When AlB5N6 (R32) is calculated with HSE06@PBE, the calculated Eg^dir is 5.217 eV.